Calculated properties

Q: What does transition-state theory on HSE06-D3(BJ)//r²SCAN+rVV10 give for the reaction RuEt(CO)2* + H2 → RuH(CO)2* + C2H6 on Cu2O(100) with 5.6 bridging OH per nm² (a model of copper's native oxide), carrying the product of O-H* + RuCpEt(CO)2 → O-RuEt(CO)2* + CpH (at a gas pressure of 10 Pa, in a 1.43 nm² simulation cell) (remark: not checked against measurements; a higher saddle may lie on the way; its electronic state is in doubt; the path was followed in a higher electronic state; the precursor's own reaction is doubtful)?
A: The log10 k$_r$ (reverse reaction, k$_r$ in s⁻¹) at 250 °C is 3.6.

Task: estimate the transition-state theory on ωB97M-V//r²SCAN+rVV10 result for the reaction N-H* + Ru(EtCp)2 → N-Ru(EtCp)* + EtCpH (Ru(EtCp)2 = bis(ethylcyclopentadienyl)ruthenium) at a full inhibitor layer of octylphosphonic acid (bound by OctPO3H2 + NH2* → PC8H18O3* + NH3; 4.3 per nm²), less one molecule per cell, on a-Si$_3$N$_4$ with an areal density of 4.3 per nm² for NH$_2$ and 4.3 per nm² for NH (at a gas pressure of 10 Pa, in a 1.16 nm² simulation cell) (remark: not checked against measurements; from a constrained structure, not a true saddle; its edge-sharing tetrahedra may be unusually reactive; one patch of a glass that a learned potential made; the reference layer relaxed to a lower form; the slab has a lower form; with estimated vibrations).
Answer: log10(k/s⁻¹) from the adsorbed state at 250 °C -53.6

Task: estimate the r²SCAN+rVV10 result for the reaction C4H7O* + H2 → butanal + H* at a full inhibitor layer of butanal (bound by butanal → C4H7O* + ½ H2; 5.6 per nm²) on bare TiN(100) (1.78 nm² cell).
Answer: d$_{TS}$(H–C) of the bond formed in the reaction 1.37 Å, interatomic H–H distance at the TS for a bond that breaks 1.04 Å, C-Ti interatomic distance at the TS geometry (shorter of two bonds broken in the reaction) 3.01 Å, carbon–titanium distance in the transition state for the longer of the two such bonds broken in the reaction 3.65 Å, O–Ti separation at the saddle point for the bond that breaks 2.02 Å and minimum possible magnitude of the transition state's imaginary frequency 953 cm-1

Q: What does optB88-vdW//r²SCAN+rVV10 give for HfCl4 adsorbed on a full inhibitor layer of 3-hexyne (bound by hexyne + H* → C6H11*; 2.8 per nm²) on model of the native oxide film on cobalt, wurtzite CoO(0001) with bridging OH at a surface density of 5.7 nm⁻² (surface cell area 1.40 nm²) (remark: not checked against measurements; this method nearly closes the oxide's gap)?
A: The E$_{ads}$ of the molecule (negative = bound) is -0.48 eV.

Q: What does transition-state theory on optB88-vdW//r²SCAN+rVV10 give for the reaction [C2H3O2]* + CoCp(CO)2 → [C2H3O2]Co(C5H5)(CO)* + CO (CoCp(CO)2 = dicarbonyl(cyclopentadienyl)cobalt) at a full inhibitor layer of acetic acid (bound by AcOH + OH* → C2H3O2* + H2O; 3.4 per nm²), less one molecule per cell, on amorphous SiO$_2$ with 4.1×10¹⁴ OH/cm² (at a gas pressure of 10 Pa, in a 1.45 nm² simulation cell) (remark: not checked against measurements; an unconfirmed saddle; one patch of a glass that a learned potential made; the slab has a lower form; with estimated vibrations)?
A: The Arrhenius parameter E$_a$ for the rate constant from the adsorbed state at 250 °C is 1.79 eV, the log10(k/s⁻¹) from the adsorbed state at 250 °C is -4.4, the log10 k$_r$ (reverse reaction, k$_r$ in s⁻¹) at 250 °C is 9.1 and the log10 of the reactive sticking probability at 250 °C is -14.9.

Q: What does transition-state theory on r²SCAN+rVV10 give for the reaction Cl* + MoO2Cl2 → MoO2Cl3* (bound by one of its O in the place of that Cl) on surface-chlorinated ($\bar{1}$11)-oriented monoclinic HfO$_2$ carrying 2.3 terminally bound and 6.9 bridge-bonded Cl per nm² (at a gas pressure of 10 Pa, in a 1.31 nm² simulation cell) (remark: this method missed its lab check on sticking probabilities; includes the strain of a crowded layer)?
A: The Arrhenius parameter E$_a$ for the rate constant from the adsorbed state at 250 °C is 0.61 eV, the log₁₀ of the Arrhenius prefactor for the surface reaction starting from the adsorbed state, in s⁻¹, at 250 °C is 11.4, the log10(k/s⁻¹) from the adsorbed state at 250 °C is 5.6, the log10 k$_r$ (reverse reaction, k$_r$ in s⁻¹) at 250 °C is 6.6 and the log10 of the site-normalised forward rate (s⁻¹) at 250 °C, reverse step neglected is -3.2.

Q: What does transition-state theory on optB88-vdW//r²SCAN+rVV10 give for the reaction RuO4 → RuO3* + O* on bare TiC(100) (1.21 nm² cell, gas at 10 Pa) (remark: r2SCAN+rVV10 missed its lab check on sticking probabilities; a structure isn't fully relaxed; its electronic state is in doubt; with estimated vibrations)?
A: The Arrhenius parameter E$_a$ for the rate constant from the adsorbed state at 250 °C is 1.07 eV, the log10(k/s⁻¹) from the adsorbed state at 250 °C is 3.0, the log10 k$_r$ (reverse reaction, k$_r$ in s⁻¹) at 250 °C is -3.8 and the log10 of the reactive sticking probability at 250 °C is 0.0.

Q: What does HSE06-D3(BJ)//r²SCAN+rVV10 give for the reaction HfCl4 → HfCl3* + Cl* on Ge(100)-(2×1), with one H on each dimer atom (1.28 nm² cell) (remark: not checked against measurements)?
A: The final-state energy with products adsorbed, relative to reactants at infinite separation is 0.41 eV.

Q: What does rev-vdW-DF2//r²SCAN+rVV10 give for the reaction [C8H17O3P]H* + MoCl5 → [C8H17O3P]MoCl4* + HCl at a full inhibitor layer of octylphosphonic acid (bound by OctPO3H2 → PC8H18O3* + ½ H2; 5.9 per nm²), less one molecule per cell, on clean molybdenum (110) surface (surface cell area 1.54 nm²) (remark: not checked against measurements; a higher saddle may lie on the way; from a constrained structure, not a true saddle; the adsorbed precursor is ionized, so this holds only at about one per cell; the reference layer relaxed to a lower form)?
A: The transition-state energy relative to the adsorbed state is 1.63 eV.

Q: What does transition-state theory on optB88-vdW//r²SCAN+rVV10 give for the reaction MoO2(acac)2 → C10H13MoO6* + H* (by C-H scission; MoO2(acac)2 = bis(acetylacetonato)dioxomolybdenum) on clean copper (111) surface (at a gas pressure of 10 Pa, in a 1.48 nm² simulation cell) (remark: r2SCAN+rVV10 missed its lab check on sticking probabilities; assumes that the H is carried off; from a constrained structure, not a true saddle; with estimated vibrations)?
A: The base-10 logarithm of the per-site net rate in s⁻¹ at 150 °C, assuming no competing reactions is 0.4, the base-10 logarithm of the per-site net rate in s⁻¹ at 250 °C, assuming no competing reactions is 2.1, the base-10 logarithm of the per-site net rate in s⁻¹ at 350 °C, assuming no competing reactions is 1.4 and the base-10 logarithm of the per-site net rate in s⁻¹ at 450 °C, assuming no competing reactions is 0.8.

Q: What does transition-state theory on r²SCAN+rVV10 give for bis(ethylcyclopentadienyl)ruthenium adsorbed on a full inhibitor layer of acetylacetone (enol) (bound by Hacac + OH* → C5H7O2* + H2O; 2.5 per nm²) on disordered RuO2 layer on Ru(0001), with 3.8 OH per nm² (a model of ruthenium's native oxide) (1.57 nm² cell, gas at 10 Pa) (remark: not checked against measurements; one patch of a glass that a learned potential made; with estimated vibrations)?
A: The base-10 logarithm of the equilibrium fractional coverage of the intact adsorbate at 250 °C, without reactions is -2.1.

Q: What does transition-state theory on r²SCAN+rVV10 give for tris(acetylacetonato)ruthenium adsorbed on a full inhibitor layer of (dimethylamino)trimethylsilane (bound by SiMe3(NMe2) → SiC5H14N* + ½ H2; 1.9 per nm²) on bare Ru(0001) (1.57 nm² cell, gas at 10 Pa) (remark: not checked against measurements; with estimated vibrations)?
A: The base-10 logarithm of the equilibrium fractional coverage of the intact adsorbate at 250 °C, without reactions is -7.8.